Simulation summary

At the r2SCAN level, half-Heusler ZrCoSb (F-43m) shows an E_form of -0.79 eV/atom.
At the PBEsol level, monoclinic SbVSe2Te2 (P2/m, No. 10) shows an E_form of -0.29 eV/atom.
At the PBE+D3(BJ) level, trigonal InCuI4 (P-3m1, No. 164) shows an E_form of -0.50 eV/atom.
At the SCAN level, monoclinic Ti3WO8 (C2/m, No. 12) (remark: doubtful: it includes the strain energy of another functional's geometry) shows an E_form of -3.01 eV/atom.
At the LDA level, orthorhombic In4PAsSb2 (Ama2, No. 40) shows an E_form of -0.12 eV/atom.
At the PET-OMat-S (machine-learned potential) level, InB5P6 (Cm) shows an E_form of -0.11 eV/atom.
According to PBE, Pb2SbCl (P4/mmm) has an E_form of -0.33 eV/atom.
According to PBEsol, KPtS6I (P-31m) has an E_form of 0.08 eV/atom.
According to PW91, tetragonal ordered Zr0.5Hf0.5S2 (P-4m2, No. 115) has an E_form of -1.35 eV/atom.
According to PBE, Mn6AuGaC2 (P4/mmm) has an E_form of -0.11 eV/atom.
At the r2SCAN+D3(BJ)-ATM+SOC level, rhombohedral AlAuI4 (R-3m, No. 166) (remark: doubtful: it includes the strain energy of another functional's geometry) shows an E_form of -0.38 eV/atom.
At the PBEsol level, monoclinic AlInNSb (Cm, No. 8) shows an E_form of -0.19 eV/atom.
At the PBE+D4 level, Al2In2PAs2Sb (Pmm2) shows an E_form of -0.24 eV/atom.
At the LDA level, trigonal ordered SnSe1.5Te0.5 (P-3m1, No. 164) shows an E_form of -0.29 eV/atom.
At the PBE level, InGa2As3 (P3m1) shows an E_form of -0.29 eV/atom.
At the r2SCAN level, MgCdZn2O4 (P3m1) (remark: doubtful: it includes the strain energy of another functional's geometry) shows an E_form of -1.81 eV/atom.
At the PBEsol level, cubic CuLaO3 (Pm-3m, No. 221) (relaxed from P4/mmm) shows an E_form of -2.03 eV/atom.
At the r2SCAN level, α-PbO (remark: doubtful: it includes the strain energy of another functional's geometry) shows an E_form of -1.28 eV/atom. In experiments on it, the formation enthalpy is -219.1 kJ/mol (red tetragonal).
At the PBE+D3(BJ) level, rhombohedral Cd2AsBr (R3m, No. 160) shows an E_form of -0.32 eV/atom.
According to PBEsol, cubic SnHfSrBaO6 (F-43m, No. 216) has an E_form of -2.93 eV/atom.
According to r2SCAN, monoclinic W3Hf3C5 (Cm, No. 8) has an E_form of -0.56 eV/atom.
At the PET-OMat-S (machine-learned potential) level, orthorhombic ScB7N8 (Imm2, No. 44) (remark: doubtful: it includes the strain energy of another functional's geometry) shows an E_form of -0.73 eV/atom.
According to MACE-MPA-0 (machine-learned potential), orthorhombic SnAu4SiSb4 (Amm2, No. 38) (remark: doubtful: it relaxed to a cell whose proportions differ from the given one's by over 8%) has an E_form of 0.08 eV/atom.
At the PET-OMAD-S (machine-learned potential) level, orthorhombic AlZrHf (Ima2, No. 46) shows an E_form of -0.28 eV/atom.